{"compound": "adsorbate-free Si(100) with buckled Si-Si dimers in a p(2×2) arrangement", "system": "surface Si atom (bonded to 3 Si, and to B of the adsorbate; 0.2 Å below the adsorbate-free surface's top heavy atom) beside reacted B2H6 (rearranged), θ = 0.85 nm⁻²", "method": "r2SCAN on r2SCAN+rVV10 geometries", "remark": "other products may be lower", "Bader effective charge of silicon in the ground state [e]": 0.69, "Bader charge of Si with the core hole (hole charge included) [e]": -1.30}